Calculated properties

r2SCAN+rVV10 gives Fr5O6At (No. 12) an electron effective mass at 6° from the c axis of 0.41 m_e, an electron effective mass at 6° from the normal to the bc plane of 0.45 m_e and an electron m* (∥ b) of 0.50 m_e.
DFT (r2SCAN) gives MoHfSb4 (No. 8) an interband ε_2 at 3 eV of 21 and an interband ε_2 at 5 eV of 14.
r2SCAN+rVV10 predicts that Pb2CuO2H2Br3 (No. 142) has an unsigned quadrupole coupling constant (QCC) of H of 0.281 MHz and a highest ν_NQR(H) of 0.211 MHz.
DFT (r2SCAN) gives AgBa (No. 63) (remark: metallic, and in good metals electrons carry most of the heat) a K/μ of 2.11, a longitudinal wave velocity of 2.59 km s⁻¹, a transverse acoustic velocity of 1.40 km s⁻¹, a Debye-averaged speed of sound of 1.56 km s⁻¹, a Debye characteristic temperature of 140 K and a κ_L,min of 0.27 W/(m K).
r2SCAN+rVV10 predicts that PbSrO2 (No. 11) has a nearest-neighbour bond length d(Pb–O) of 2.13 Å and a nearest-neighbour bond length d(Sr–O) of 2.43 Å.
r2SCAN+rVV10 gives C13H18N2O (P21) a N 2p PDOS per atom integrated over occupied states of 3.8 and a VBM-referenced center of mass of the occupied N 2p partial DOS of -4.56 eV.
DFT (r2SCAN) gives Cu5PtPd2 (No. 139) an unscreened free-carrier plasma energy ħω_p of 5.74 eV, a lowest of the three principal unscreened plasma energies of 5.62 eV, a plasmonic quality factor −ε_1/ε_2 at 633 nm of 0.65, a percentage of solar radiation absorbed by an opaque slab of 33 %, a VLT (10 nm film) of 27 % and a bandwidth of hyperbolic dispersion of 0.00 eV.
r2SCAN+rVV10 gives ordered Ba2AuAs0.5P0.5 (No. 10) an elastic constant C46 of 8.5 GPa.
DFT (r2SCAN) predicts that AgCu7 (No. 69) has a G of 47.4 GPa, a Young's modulus of 129 GPa, a transverse contraction ratio of 0.36, a calculated density of 9.40 g/cm^3, a bulk modulus of elasticity of 153 GPa and a universal anisotropy index A^U of 1.9.
DFT (r2SCAN) predicts that BiBaF7 (No. 205) has an elastic constant C11 of 68.5 GPa, an elastic constant C12 of 41.8 GPa and an elastic constant C44 of 31.6 GPa.
DFT (r2SCAN) predicts that Sn2CaBa3O9 (No. 164) has an electric field gradient V_zz at Ca of -1.37 ×10²¹ V/m², an asymmetry parameter of the electric field gradient at Ca of 0.00, an unsigned quadrupole coupling constant (QCC) of Ca of 1.35 MHz, a highest ν_NQR(Ca) of 0.290 MHz, an electric field gradient V_zz at Sn of 0.06 ×10²¹ V/m² and an asymmetry parameter of the electric field gradient at Sn of 0.00.
DFT (r2SCAN) predicts that Zn6Rh5Mg (No. 71) has a nearest-neighbour bond length d(Rh–Zn) of 2.53 Å and a nearest-neighbour bond length d(Mg–Zn) of 2.69 Å.